Q: What does DFT (r2SCAN) give for Na6Au7 (R-3m)?
A: The calculated energy band gap is 0.00 eV.